According to HSEsol, the tetragonal AmClO (100) surface (space group P4/nmm, No. 129) (7.9 Å film) (remark: doubtful: it includes the strain energy of another functional's geometry) has a surface formation energy of 0.75 J/m2.
According to PBEsol, the cubic Co4InS8 (001) surface (space group F-43m, No. 216) (4.8 Å film) has a surface formation energy of 0.37 J/m2.
According to HSE06, the (110) surface of LaY5Al4 (space group P4/mmm) (7.5 Å film) (remark: doubtful: it includes the strain energy of another functional's geometry) has a surface formation energy of 1.12 J/m2.
According to PET-OMat-S (machine-learned potential), the (001) surface of NiSbS (space group P213) (5.9 Å film) has a surface formation energy of 0.41 J/m2.
At the r2SCAN level, the cubic Cu2MgY (110) surface (space group Fm-3m, No. 225) (11.6 Å film) shows a surface formation energy of 1.15 J/m2.
At the MACE-MPA-0 (machine-learned potential) level, the tetragonal Nb6PdV (100) surface (space group I4/mmm, No. 139) (11.4 Å film) shows a surface formation energy of 1.97 J/m2.
According to SevenNet-0 (machine-learned potential), the orthorhombic La2OSe2 (110) surface (space group Cmc21, No. 36) (12.0 Å film) has a surface formation energy of 0.71 J/m2.
According to r2SCAN, the orthorhombic AuCaIn2 (010) surface (space group Cmcm, No. 63) (10.8 Å film) has a surface formation energy of 0.69 J/m2.
At the HSE06 level, the rhombohedral CaCsI3 (10-10) surface (space group R-3c, No. 167) (10.0 Å film) shows a surface formation energy of 0.15 J/m2.
At the PBEsol level, the L21 Au2DyIn (110) surface (4.9 Å film) shows a surface formation energy of 0.92 J/m2.
At the PET-OMat-S (machine-learned potential) level, the tetragonal Nb2Si2V (100) surface (space group P4/mbm, No. 127) (13.0 Å film) shows a surface formation energy of 2.47 J/m2.
At the HSE06 level, the monoclinic AlMg3Zn (110) surface (space group C2/m, No. 12) (8.4 Å film) (remark: doubtful: it includes the strain energy of another functional's geometry) shows a surface formation energy of 0.73 J/m2.
According to SevenNet-l3i5 (machine-learned potential), the rhombohedral AlCoCu6 (11-20) surface (space group R-3m, No. 166) (6.0 Å film) has a surface formation energy of 1.52 J/m2.
According to r2SCAN, the (100) surface of ScZr2Au6 (space group C2/m) (4.3 Å film) has a surface formation energy of 1.72 J/m2.
At the PBEsol level, the tetragonal STe3Zn4 (100) surface (space group I-42m, No. 121) (11.8 Å film) shows a surface formation energy of 0.70 J/m2.
At the PBEsol level, the trigonal Mn4NbZr (10-10) surface (space group P-3m1, No. 164) (4.2 Å film) shows a surface formation energy of 2.89 J/m2.